Computed values

| formula | symmetry | case | theory | remark | result |
|---|---|---|---|---|---|
| Ti(NH2)Cl(a) → Ti(NH2)(a) + Cl(a) on TiN(100)-N/Ti | - | - | harmonic transition-state theory on optB88-vdW//rev-vdW-DF2 | the same calculation in rev-vdW-DF2 missed its lab check on barriers | log10 of the forward rate constant in s⁻¹ at 200 °C -4.2; log10 of the forward rate constant in s⁻¹ at 300 °C -1.2; log10 of the forward rate constant in s⁻¹ at 400 °C 0.9; log10 of the backward rate constant in site⁻¹ s⁻¹ at 300 °C and unit coverages 12.2 |
| bare Cu(111) as against amorphous HfO2 with 6.7 × 10¹⁴ OH/cm² | - | initial uptake of tetrakis(tert-butoxo)hafnium after the inhibitor (dimethylamino)trimethylsilane (100 Pa; a full layer wherever it stays), precursor partial pressure 10 Pa | transition-state theory on optB88-vdW//r²SCAN+rVV10 (no better than guessing on published processes) | r2SCAN+rVV10 missed its lab check on sticking probabilities; first steps on ideal surfaces, not a film's selectivity; one patch of a glass that a learned potential made; the limits are for a further step that takes 1 s or no time; this approach missed its lab check on selectivity; uptake on HfO2 is rough | lower bound on the uptake rate on Cu(111) relative to that on HfO2 at 250 °C, as log10 7.6; upper bound for the uptake rate on Cu(111) relative to that on HfO2, as log10, at 250 °C 10.6 |
| α-quartz SiO2 | P3221 | S–vacancy defect pair (S_O–V_Si), charge +2, atom: S with 3 O at 1.54 to 1.57 Å, part of the defect | HSE06 ΔSCF on r²SCAN geometries | such values missed their lab check, which had only other elements; an unsure alignment | S 2p binding energy minus that of sulfur substituting for oxygen in charge state 0 8.66 eV |
| pristine NiAl (110) facet | - | Ti atom (in I3Ti; bonded to 3 I, and to Ni of the surface) of reacted TiI4 (split into I3Ti (on Ni) and I (on Al and Ni)), adsorbate coverage of 1.08 per nm² | RPBE ΔSCF on r²SCAN+rVV10 geometries | its lab check passed, but had no case like this; its calibration, in a metal, may not carry over; other products may be lower; less sure for a transition metal in a compound | Ti 2p3/2 core-level binding energy relative to EF (calibrated against one experimental peak) 454.82 eV |
| Ce-substituted Pbca HfO2 (antipolar orthorhombic), Ce/(all cations) = 6.25% | - | in-plane cell vectors of the polar phase's (111) plane scaled by 0% biaxial strain, own orientation of lowest energy, one special quasi-random Hf30Ce2O64 cell | r²SCAN+rVV10 | - | average volume per cation 33.45 Å³; mean of the two in-plane normal stresses (positive in tension) 0.7 GPa |
| CH2CO(ads) → CH2(ads) + CO(ads) on Ru(10-15) | - | - | RPBE//rev-vdW-DF2 | the saddle is mainly another motion than the bond's breaking | intrinsic activation energy of the surface step, from the adsorbed reactant 0.25 eV; apparent activation barrier, referenced to the gas-phase reactant -1.02 eV |
| F_ad on free-standing puckered single-layer GeS | - | - | r²SCAN+rVV10 + SOC | such values missed their lab check | (+/-) level relative to the valence band maximum 0.81 eV; (+/-) level's depth below the conduction band minimum 1.15 eV; (+1/-1) transition level referenced to vacuum -4.53 eV |
| AlMe2Cl adsorbed on Pt(111), with a quarter layer of O in fcc hollows (2×2) | - | adsorbed without dissociation, 0.94/nm² | r²SCAN+rVV10 | not checked against measurements; at best metastable, as a reacted form is lower in r2SCAN+rVV10 | adsorption energy with respect to 1/2 (AlMe2Cl)2(g) -1.22 eV |
| a-InGaZnO (In:Ga:Zn = 1:1:4) | - | O atom (neighbours Ga at 1.91 Å (which has 4 O), Zn at 1.93 Å (4 O), Zn at 1.95 Å (4 O), Zn at 2.00 Å (3 O)), defect-free, melt-quenched sample 1, broadened by 1 eV, energy scale aligned to the experimental peak of ZnO | r²SCAN with half a core hole | such values missed their lab check; a learned potential made the glass | O K-edge onset energy (σ = 0.25 Mb) 532.84 eV; center of gravity of the O K-edge absorption from 528 to 548 eV 539.15 eV; O K-edge XAS peak position (1st of 4 peaks) 534.9 eV; photon energy of O K-edge absorption peak 2 of 4 536.6 eV; energy of the 3rd of 4 peaks in the O K-edge XAS spectrum 538.5 eV; O K-edge XAS peak position (4th of 4 peaks) 545.0 eV |
| a-InGaZnO4 | - | Zn atom (bonded to 4 O and 1 H; to 5 O without the defect; 1.84 Å from the defect) at an O vacancy holding one H (charge +1; as H on metal; the missing O was bonded to 1 In, 1 Ga and 1 Zn; nearest metals Zn at 2.0 Å, Ga at 2.0 Å, In at 2.5 Å, Ga at 2.7 Å and Ga at 3.1 Å) | DFT (r2SCAN) | not checked against measurements; a learned potential made the glass; without the cell's charged background, about 0.2 eV higher per unit of positive charge; with the core hole its sign may differ | initial-state contribution to the Zn 1s binding energy shift from the average over Zn atoms in the defect-free film 0.59 eV; initial-state ΔBE(Zn 1s) vs. the same atom without the defect 0.47 eV |
| SiCl adsorbed on the mixed nickel/silicon-terminated (111) face of NiSi already covered with 3.5 chlorine atoms per square nanometer | - | A = 1.16 nm² | optB88-vdW//rev-vdW-DF2 | the same calculation in rev-vdW-DF2 missed its lab check on clean surfaces | formation energy E_f with respect to gaseous SiH4, HCl and H2 -1.49 eV; E_ads − E_ads(clean surface), positive if weaker 0.27 eV |
| AlCl_ads + H_ads → Al_ads + HCl_ads on the (110) surface of molybdenum | - | - | optB88-vdW//rev-vdW-DF2 | this method puts whole depositions too far uphill | ΔE_rxn (species adsorbed separately) 2.16 eV |
| rhombohedral AlLaO3 | R-3c | vacancy–H defect pair (V_La–H_i), charge -2, atom: Al with 6 O at 1.87 to 1.94 Å, 3.2 Å from the defect | DFT (r2SCAN) | - | ground-state partial charge on aluminum from Bader analysis 2.52 e; defect-induced change in the Bader charge on aluminum 0.00 e |
| free-standing (111) slab of polar orthorhombic (Pca21) Hf0.5Zr0.5O2 with 3 cation layers | - | polar c axis, alternating Hf/Zr planes, 1 × (F⁻ added to the positive face, O → F on the negative face) per 45 Å² surface cell | HSE06 on r²SCAN+rVV10 geometries | not checked against measurements | surface energy (mean of both faces, relative to the crystal and free HF and H2O at 0 K) 0.76 J m-2; energy measured from bulk monoclinic (P21/c) and reservoirs of free HF and H2O at 0 K 426.2 meV per cation; polymorph energy of the bulk from which the slab was cut, measured from the monoclinic (P21/c) bulk 66.5 meV per cation; reaction energy per pair of surface charges added to the bare film, consuming HF and releasing H2O (negative = favorable) -2.675 eV; vacuum level on the side the polarization points toward minus that on the opposite side 0.43 eV; IP − IP_bare (each from the bulk valence band edge and averaged over both faces) 0.13 eV |
| amorphous Al2O3 with 7.2 OH per nm² | - | reaction SiCl4 → SiCl3* + Cl*, 1.11 nm² cell | HSE06-D3(BJ)//r²SCAN+rVV10 | not checked against measurements; a product has no bond to the surface, and might desorb; one patch of a glass that a learned potential made; other bonds change too; the slab has a lower form | adsorbed-product state energy with respect to the isolated reactants (with annealing of the surface) -1.36 eV |
| gas-phase reaction AsH2(NMe2) → AsH3 + MeN=CH2 | - | - | CCSD(T)//PBE0-D3(BJ) | not checked against measurements | reaction enthalpy ΔHr at T = 298 K 58.2 kJ/mol |
| (0001)-oriented β-Si3N4 with surface concentrations of 6.0 × 10¹⁴ NH2/cm² and 6.0 × 10¹⁴ NH/cm² | - | F atom (in F4H3MoN2; bonded to Mo; accepting 2 H bonds from N; one of 3 alike) of the adsorbed product of the step N-MoF5* + N2H4 → N-MoF4(NHNH2)* + HF (earlier: MoF6 binds at N-H and loses F as HF), adsorbate coverage of 0.67 per nm² | HSE06 ΔSCF on r²SCAN+rVV10 geometries | its lab check passed, but had no case like this; the product may have lower forms | F 1s XPS binding energy referred to the vacuum level of the surface before adsorption and calibrated to a single measured peak 687.26 eV |
| h-BN | - | B–H defect pair (B_N–H_i), at the measured lattice, charge +1, Cs symmetry, atom: the defect's H, with 2 B as neighbours | DFT (r2SCAN) | - | angle between two H–B bonds at the central hydrogen atom 92 deg |
| FE-phase ZrO2 (Pca21) with [Sr] = 6.25% of cation sites, compensating [V_O] = 3.12% of O sites and the dopants filling consecutive cation c-planes one by one | - | zero stress, Zr30Sr2O62 supercell, homogeneous switching via Pbcm with O atoms crossing the cation planes | HSE06 on r²SCAN+rVV10 geometries | - | theoretical energy gap (at the transition state) 4.74 eV |
| a-HfO2 functionalized with OH at 6.7 groups/nm² | - | intact adsorbed CHF3, adsorbate coverage of 0.84 per nm² | r²SCAN on r²SCAN+rVV10 geometries | one small patch, and a learned potential made the glass | change in vacuum level on adsorption (after minus before) 0.15 eV |
| a Si dangling bond (backed by three Si) near the interface of Hf0.5Zr0.5O2/SiO2 on Si(001) | - | 0.7 Å into the Si from interface 4, the lower (001) face of Si against SiO2 | hybrid DFT (HSE06) | one site in one model; this method failed its lab check | energy level above the valence band of silicon for a vertical change of charge state from 0 to -1 1.09 eV; E_relax after vertical transition (0 → -1) 0.31 eV; energy level above the valence band of silicon for a vertical change of charge state from -1 to 0 0.36 eV; E_relax after vertical transition (-1 → 0) 0.42 eV; mass-weighted distortion ΔQ (0/-1) 2.8 amu^½ Å |
| N dopant at the O site of amorphous In-Ga-O with cation ratio In:Ga = 2:1 | - | on a threefold-coordinated O site with Ga (1.92, 1.94 Å) and In (2.06 Å) neighbors in the pristine host | DD-PBE0 | a learned potential made the glass; not checked against measurements, and a related check on crystals missed; one site in one model | reaction energy for filling the oxygen vacancy with ½N2 (charge state 0 → -1, Fermi level at the CBM, negative if favorable) 0.95 eV; reaction energy for filling the oxygen vacancy with ½N2 (charge state +2 → -1, Fermi level at the CBM, negative if favorable) 1.25 eV |
| bare AlN(10-10) | - | band of the antisymmetric N-C stretch of CH3 bonded to N (mixed with the skeletal bend at Al bonded to four N; one mode per cell) at the reacting site after the step SiMe3(NMe2) → SiMe3* + NMe2*, 0.9 nm² cell | rev-vdW-DF2 | the product may have lower forms | mean bond length ⟨r⟩ of the stretching bonds 1.450 Å |
| a-InGaZnO (In:Ga:Zn = 3:1:1) | - | O atom (bonded to 4 In; 3.45 Å from the defect) at an O vacancy (charge 0; the missing O was bonded to 3 In and 1 Ga; nearest metals In at 2.1 Å, In at 2.1 Å, Ga at 2.2 Å, In at 2.4 Å and In at 2.6 Å) | HSE06 on r²SCAN geometries | such values missed their lab check; a learned potential made the glass; it may ionize in a larger cell | NQCC C_Q for ¹⁷O -2.85 MHz |